Calculated properties

r²SCAN gives MnC2N2SeS [Cm] (remark: not the ground state; doubtful) a reciprocal of the direction-averaged inverse hole effective mass of 3.402 m0.